First-principles data

r2SCAN+rVV10 gives Mo2Se3Te (space group Imm2) (+3% biaxial strain in the (010) plane, other dimensions held) an electron band mass of 0.62 m0.